Within a collision-limit estimate on PBE0-D3(BJ), the gas-phase reaction Mo(NMe2)6 → Mo(NMe2)5 + NMe2 (remark: not checked against measurements) is found to have a log10(k∞,max/s⁻¹) at 200 °C of 5.0, a log10(k∞,max/s⁻¹) at 300 °C of 8.0 and a log10(k∞,max/s⁻¹) at 400 °C of 10.0. Within optB88-vdW//PBE0-D3(BJ), the gas-phase reaction Si2H6 → SiH3SiH + H2 (remark: the same calculation in ωB97M-V missed its lab check on main-group barriers; the saddle lies below the separated products) is found to have an enthalpy barrier at 298 K for one step of 196.0 kJ mol⁻¹. Within rev-vdW-DF2, a 6-layer stack of InSe in AbbA BccB CaaC AbbA BccB CaaC stacking (sites lettered from the bottom, anions in capitals) (remark: not checked against measurements) is found to have an in-plane lattice parameter a constrained to the monolayer value of 4.035 Å, an interlayer binding energy per unit area per interface of 15.87 meV/Å², an electrostatic potential step Δφ across the slab (vacuum above minus below) of -26.9 mV and a vertical 2D polarization (up is positive) of -0.238 pC/m. the aqueous cleavage of the Ge-O bond of Ge(OH)2F-OGe(OH)3 (a cluster model of GeO2) by OH⁻ (3 further explicit waters, etchant at 1 mol/L, associative path) was studied in ωB97M-V/SMD//B3LYP-D4 (remark: this method missed its lab check), where its electronic energy of the reactant complex relative to the isolated reactants equals -122.5 kJ mol⁻¹, its TS1 electronic energy relative to infinitely separated reactants (Ge-O bond forming, H transferring) equals -106.7 kJ mol⁻¹, its adduct-intermediate electronic energy measured from the reactants at infinite separation equals -162.7 kJ mol⁻¹, its ΔE(TS2, Ge–O cleavage) relative to separated reactants equals -108.0 kJ mol⁻¹ and its product complex (PC) electronic energy relative to infinitely separated reactants equals -154.4 kJ mol⁻¹. an isolated system of one neutral iridium atom and one neutral bismuth atom (lowest electronic state found, relative to the separate atoms) was studied in scalar-relativistic ωB97M-V (remark: not checked against measurements; lacks spin-orbit coupling, which matters here), where its E<sub>int</sub> at R = 2 Å equals 0.946 eV, its E<sub>int</sub> at R = 2.2 Å equals -1.454 eV and its E<sub>int</sub> at R = 2.4 Å equals -2.156 eV. aqueous [WO2(C2H3O2)(OH)3]²⁻ (distorted octahedral, singlet, ligand bound by 1 carboxyl O; ligand, in any protonation state: acetate) was studied in B3LYP-D4/C-PCM with no outer waters, where its internuclear distance between the most positively charged H and the O bonded to it equals 0.968 Å, its ZPE equals 251.1 kJ mol⁻¹ and its co-ordination number of the tungsten centre equals 6. Within B2GP-PLYP-D3(BJ)//ωB97X-D3(BJ), the gas-phase dissociation AlCl2(OPh) → AlCl(OPh) + Cl (remark: not checked against measurements) is found to have a BDE at 0 K of 4.94 eV. Within RPBE, the N<sub>i</sub> defect in hexagonal Ti<sub>5</sub>Si<sub>3</sub> (space group P6<sub>3</sub>/mcm) (remark: not checked against measurements) is found to have a defect formation energy relative to the lowest-energy N site at the Ti-rich limit where a native defect becomes spontaneous of 0.00 eV, a defect formation energy relative to the lowest-energy N site at the Si-rich limit where a native defect becomes spontaneous of 0.00 eV and a formation energy above that of the most favorable N site, for chemical potentials at the middle of their allowed range of 0.00 eV. wurtzite GaN with Nd on 16.7% of the cation sites (stress-free, one quasi-random Ga40Nd8N48 cell, uniform polarization reversal through the layered hexagonal structure) was studied in LDA (remark: the same calculation in r2SCAN+rVV10 missed its lab check; real films switch at far lower fields), where its intrinsic coercive field from the maximum slope of the switching path, forward equals 31.5 MV/cm and its backward intrinsic coercive field (maximum-slope estimate from the switching path) equals 31.3 MV/cm. The Sr<sub>Hf</sub> defect in monoclinic HfO<sub>2</sub> (space group P2<sub>1</sub>/c) (net spin 1 μB at charge -1 and 0 μB at charge -2) was studied in r2SCAN (remark: one charge is never the lowest (negative U); such energies were too low in their lab check), where its vertical emission energy for recombination of a conduction band electron with the defect in charge state -1 equals 2.74 eV. solid In(C17H32N3)(Me)2 (C17H32N3 has SMILES CCN(CC)C(=NC1CCCCC1)[N-]C1CCCCC1) (molecular crystal, space group C2/c, 2 formula units per primitive cell, hypothetical packing copied from the Al analogue) was studied in r2SCAN+rVV10//rev-vdW-DF2 (remark: the same calculation in rev-vdW-DF2 missed its lab check on differences between like compounds; the real compound may be bridged, and far less volatile), where its static sublimation energy without vibrational contributions equals 135.2 kJ mol⁻¹ and its estimated sublimation enthalpy ΔH<sub>sub</sub> at 298 K (static ΔE<sub>sub</sub> − 2RT) equals 130.2 kJ mol⁻¹. Within HSE06, interstitial H near the interface of SiO2 on Si0.75Ge0.25(110) strained to Si (0.1 Å into the Si0.75Ge0.25 from interface 2, bonded to 2 Si at charge +1, bonded to 1 Si at charge -1) (remark: one site in one model) is found to have a total spin moment in charge state 0 of 1 Bohr magnetons, a closest-neighbor bond length of the H atom, to Si, charge state 0 of 1.499 Å, an IAO partial charge on H (charge state 0) of -0.14 e and a largest atomic Hirshfeld spin population, on Si, charge state 0 of 0.34 Bohr magnetons.